At the r²SCAN+rVV10 level, the removal of one surface atom as H2O(g) on hydroxylated MgO(111), with 13.1 bridging OH per nm², after adsorbing 2.2 HF per nm² (0.92 nm² cell) (remark: not checked against measurements; a rebuilt layer, which a real surface needn't reach; an upper bound) shows a ΔE$_{removal}$ at the most favorable site found, with any ligands drawn from the surface of 0.65 eV.

At the r²SCAN+rVV10//rev-vdW-DF2 level, CH$_3$CCHC(CH$_3$)O* → CH$_3$CCHCCH$_3$* + O* on the Al-terminated RuAl(100) surface (remark: not checked against measurements) shows a reaction energy E$_{rxn}$, non-interacting separate adsorbates of -0.28 eV.

According to binary-encounter-Bethe (BEB) theory on Hartree-Fock orbitals with an ωB97M-V threshold, gaseous As4 (name: tetraarsenic) (remark: not checked against measurements) has a k$_{ion}$ (Maxwellian electrons, k$_{BT}$ = 2 eV) of 1.4e-15 m³/s, a k$_{ion}$ (Maxwellian electrons, k$_{BT}$ = 3 eV) of 8.9e-15 m³/s, a k$_{ion}$ (Maxwellian electrons, k$_{BT}$ = 5 eV) of 4.3e-14 m³/s and a k$_{ion}$ (Maxwellian electrons, k$_{BT}$ = 10 eV) of 1.7e-13 m³/s.

According to ωB97M-V/C-PCM//B3LYP-D4, the aqueous cleavage of the Ge-O bond of Ge(OH)3-OGe(OH)3 (a cluster model of GeO2) by water (3 further explicit waters, in pure water, associative path) (remark: this method missed its lab check; the change with temperature is unreliable) has a base-10 logarithm of the per-bond Eyring rate (s⁻¹) in neat water at 80 °C of 3.5 and a base-10 logarithm of the per-bond Eyring rate (s⁻¹) in neat water at 160 °C of 3.2.

At the PBE0-D3(BJ)//ωB97X-D3(BJ) level, the reactant complex of the gas-phase protolysis Ir(EtCp)(cod) + HCl → Ir(cod)Cl + EtCpH (singlet; EtCpH: 1-ethylcyclopentadiene, cod: 1,5-cyclooctadiene) (remark: not checked against measurements) shows an enthalpy at 298 K with respect to the infinitely separated reactants of -33.0 kJ/mol.

According to HISS, N_O in amorphous In-Zn oxide (In:Zn = 2:1) (at an O site originally bonded to In at 2.13 Å, In at 2.17 Å, In at 2.18 Å, In at 2.24 Å) (remark: a learned potential made the glass; not checked against measurements, and a related check on crystals missed; one site in one model) has an energy change on filling the oxygen vacancy from ½N$_2$ (charge +2 before and -1 after, Fermi level at the conduction band edge, negative if favourable) of 1.61 eV.

At the optB88-vdW//rev-vdW-DF2 level, the surface reaction SiHCl$_2$_ads → SiCl$_2$_ads + H_ads on single-crystal Mo(321) (remark: the same calculation in rev-vdW-DF2 missed its lab check; a reactant or product has no intact minimum; further bonds break past the saddle) shows an E$_a$ from the adsorbed reactant of 0.12 eV.

At the HSE06 on r²SCAN geometries level, a Ga atom (neighbours O at 1.81, 1.85 and 1.89 Å; nearest metal Ga at 2.86 Å; 1.91 Å from the defect) with the most spin in its sphere at an O vacancy (charge +1; the missing O was bonded to 2 In and 1 Ga; nearest metals Ga at 1.9 Å, In at 2.1 Å, In at 2.7 Å, Ga at 3.5 Å and Ga at 3.5 Å) in amorphous In-Ga oxide (In:Ga = 1:2) (remark: not checked against measurements; a learned potential made the glass; this method's Ga and In couplings were 30 to 70% too small in two measured radicals; the isotropic part lacks core polarization; this form is never the stable one in HSE06) shows a ⁶⁹Ga isotropic HFC constant of 1228 MHz, a principal hyperfine parameter A$_{ii}$(⁶⁹Ga), smallest by absolute value of 1166 MHz, a principal value of A(⁶⁹Ga) with the second-largest magnitude of 1168 MHz and a principal ⁶⁹Ga HFCC (largest in magnitude) of 1350 MHz.

At the PBE0-D3(BJ) level, gaseous Fe(dmp)2 (dmp: 3-dimethylaminopropyl) (remark: a ground state's spin is unsure) shows a Fe-C bond length (central atom to ligand) of 2.081 angstrom, a Fe-N bond length (central atom to ligand) of 2.250 angstrom, an IAO atomic charge at the Fe centre of 1.14 e and a Bader partial charge on the Fe centre of 1.10 e.

At the RPBE-D3//r²SCAN+rVV10 level, SF$_6$ on fluorinated β-phase Ga$_2$O$_3$(010) with terminal and bridging F densities of 2.9 and 8.7 nm⁻² (coverage 0.73 per nm², intact) (remark: not checked against measurements; the surface is metastable, as it has a lower form) shows an adsorbate binding energy E$_b$ (more negative = stronger binding) of -0.18 eV.

At the r²SCAN+rVV10 level, HfCl4 adsorbed on a full inhibitor layer of hexafluoroacetylacetone (enol) (bound by Hhfac → C5HO2F6* + ½ H2; 2.7 per nm²) on clean Cu(111) (1.48 nm² cell) shows a shortest Hf–F distance between the molecule and an inhibitor (Hf in the molecule, F in the inhibitor) of 3.23 angstrom, a h(Hf) of the precursor above the uppermost heavy atom of the unperturbed layer of 1.9 angstrom and a net Bader charge on the adsorbed molecule of 0.03 e.

According to ωB97M-V//ωB97X-D3(BJ), gaseous ZrI4 (name: zirconium tetraiodide) (remark: not checked against measurements; probably a little low, as the bonds to iodine come out too short) has a vertical electron affinity EA_v of 1.86 eV and an anion VDE of 2.38 eV.

At the r²SCAN-D4//ωB97X-D3(BJ) level, the gas-phase dissociative electron attachment e⁻ + Rh(C5Me5)(CO)2 → Rh(C5Me5)(CO)⁻ + CO (remark: not checked against measurements) shows a thermochemical threshold E$_{th}$(0 K) of 1.19 eV.

According to DFT-HSE06, interstitial O in a stack of amorphous HfO2 between Pt(111) electrodes (2.9 Å inside the electrode from interface 1, 9.9×10¹³ per cm²) (remark: one site in one model; run without spin) has a Bader charge of the O atom of -0.82 e.

According to DFT-PBEsol, zirconium-doped HfO$_2$ in the polar Pca2_1 phase, Zr on 25% of cation sites (stress-free, one quasi-random Hf24Zr8O64 cell) has a unit-cell edge length a of 5.235 angstrom, a cell parameter b of 5.026 angstrom and a unit-cell parameter c of 5.049 angstrom.

At the RPBE//rev-vdW-DF2 level, C$_2$H$_6$ adsorbed on Al-terminated theta-CuAl$_2$(001) (remark: the same calculation in rev-vdW-DF2 missed its lab check) shows an adsorption energy ΔE$_{ads}$ (exothermic negative) of 0.08 eV and a ΔE$_f$ [CH$_4$(g)/H$_2$(g) reference] of 0.91 eV.